| Compound | Space group | Theory | Result |
|---|---|---|---|
| Ag12Al3Sn | P4/mmm | DFT-r2SCAN | interband ε2 (0.5 eV) 55; interband ε2 (0.75 eV) 35; interband ε2 (1 eV) 22; interband ε2 (1.25 eV) 17; interband ε2 (1.5 eV) 12; interband ε2 (2 eV) 8.1 |
| Eu$_2$SbH | P4/nmm, no. 129 | DFT-r2SCAN | nearest neighbours (Eu–H) 2.39 Å; nearest neighbours (Sb–H) 3.25 Å |
| C$_{11}$H$_{21}$NO$_4$ | P2$_1$, no. 4 | r2SCAN+rVV10 | energy of formation -0.35 eV/atom |
| Pb$_2$Br$_3$Cl | P3m1, no. 156 | r2SCAN+rVV10 | volume 34.0 Å³/atom |
| Ba$_5$AgAu$_4$ | P4/mmm, no. 123 | DFT-r2SCAN | reflectance (450 nm) 35 %; reflectance (550 nm) 34 %; reflectance (633 nm) 36 %; reflectance (650 nm) 38 % |
| LaCuZn | C2/m, no. 12 | DFT-r2SCAN | states at the Fermi level 0.54 per eV per atom |
| La2Rh3IrGa4 | P-4m2 | DFT-r2SCAN | bulk modulus 114 GPa |
| NaSrVO4 | P21/c | r2SCAN+SOC | valence spin splitting 0.00 meV; valence spin splitting coefficient α 0.00 eV Å; conduction spin splitting 0.00 meV; conduction spin splitting coefficient α 0.00 eV Å |
| Zr$_4$WZn$_3$ | P4/mmm, no. 123 | DFT-r2SCAN | nearest neighbours (Zr–W) 2.87 Å; nearest neighbours (Zr–Zn) 2.89 Å |
| Ti$_2$Nb$_4$C$_3$Sb$_3$ | C2/c, no. 15 | DFT-r2SCAN | field gradient Vzz (Ti) 0.96 ×10²¹ V/m²; field gradient's asymmetry (Ti) 0.06; quadrupole coupling size (Ti) 5.71 MHz; highest NQR line (Ti) 1.22 MHz |
| La$_2$NiPtC | P4/mmm, no. 123 | DFT-r2SCAN | reflectance (450 nm) 43 %; reflectance (550 nm) 48 %; reflectance (633 nm) 48 %; reflectance (650 nm) 48 % |
| RhAsSe | Pca2$_1$, no. 29 | DFT-r2SCAN | elastic constant (C44) 75.1 GPa; elastic constant (C55) 75.8 GPa; elastic constant (C66) 75.8 GPa |